First-principles data

| Crystal | Space group | System | Functional | Remark | Distance between the Ga-N neighbours that the load stretches most (at 14% biaxial strain) [Å] | Distance between the Ga-N neighbours that the load stretches most (at 16% biaxial strain) [Å] | Distance between the Ga-N neighbours that the load stretches most (at 18% biaxial strain) [Å] |
|---|---|---|---|---|---|---|---|
| GaN | P63mc | wurtzite structure, in biaxial tension in (11-20), equal strains in the plane, free along its normal | DFT (r2SCAN) | past the first instability in r2SCAN | 2.255 | 2.319 | 2.396 |